Simulation summary

Calculations on the aqueous cleavage of the Si-O bond of Si(OSiH3)3-OH (a cluster model of SiO2) by water (helped by H2SO4) (3 further explicit waters, etchant at 1 mol/L, its parts already together, associative path) with ωB97M-V/SMD//B3LYP-D4 (remark: this method missed its lab check) yield an electronic part (gas phase) of the Gibbs activation barrier at 25 °C of -36.0 kJ/mol, a solvation part of ΔG_act (continuum model, T = 25 °C) of 43.5 kJ/mol, a ZPE contribution to ΔG‡ at 25 °C of 7.6 kJ/mol, a thermal enthalpy contribution to the Gibbs free energy of activation at 25 °C of 0.9 kJ/mol and a −TΔ‡S (25 °C) of 56.8 kJ/mol.

Calculations on the aqueous cleavage of the Si-Si bond of SiH(OSiH3)(SiH3)-SiH3 (a cluster model of silicon's native oxide) by OH⁻ with N(CH3)4⁺ (3 further explicit waters, etchant at 1 mol/L, its parts already together, associative path) with ωB97M-V/SMD//B3LYP-D4 (remark: this method missed its lab check; rough, as its top isn't a saddle) yield an electronic part (gas phase) of the Gibbs activation barrier at 25 °C of -43.2 kJ/mol, a solvation part of ΔG_act (continuum model, T = 25 °C) of 13.1 kJ/mol, a ZPE contribution to ΔG‡ at 25 °C of 5.1 kJ/mol, a thermal enthalpy contribution to the Gibbs free energy of activation at 25 °C of 3.8 kJ/mol and a −TΔ‡S (25 °C) of 45.5 kJ/mol.

Calculations on the aqueous cleavage of the Ge-Ge bond of GeH3-GeH3 (a cluster model of germanium) by acid hydrolysis with H3O⁺ (direct mechanism with no adduct intermediate, 3 additional explicit waters, etchant concentration 1 mol/L) with ωB97M-V/SMD//B3LYP-D4 (remark: this method missed its lab check; ωB97M-V's barriers for Ge and SiGe are far above those from measured etch rates) yield an electronic part (gas phase) of the Gibbs activation barrier at 25 °C of 160.8 kJ/mol, a solvation part of ΔG_act (continuum model, T = 25 °C) of -13.6 kJ/mol, a ZPE contribution to ΔG‡ at 25 °C of -3.4 kJ/mol, a thermal enthalpy contribution to the Gibbs free energy of activation at 25 °C of -1.2 kJ/mol and a −TΔ‡S (25 °C) of 50.0 kJ/mol.

With ωB97M-V/SMD//B3LYP-D4, we obtain for aqueous-phase scission of the titanium–oxygen bond in Ti(OH)3-OTi(OH)3 (a molecular model for TiO2) by the OH⁻ ion (no added explicit water, 1 mol L⁻¹ etchant, hydrolytic cleavage path) (remark: this method missed its lab check; the metal has fewer neighbors than in many solids, so may react far more easily than its film; the metal may hold too few waters; with so few waters the barrier may be far off; ωB97M-V's barriers on metals are below measured ones; forms with a further bridge, which can be much lower, were left out) an electronic part (gas phase) of the Gibbs activation barrier at 25 °C of 46.9 kJ/mol, a solvation part of ΔG_act (continuum model, T = 25 °C) of -9.8 kJ/mol, a ZPE contribution to ΔG‡ at 25 °C of -6.7 kJ/mol, a thermal enthalpy contribution to the Gibbs free energy of activation at 25 °C of -0.4 kJ/mol and a −TΔ‡S (25 °C) of 1.2 kJ/mol.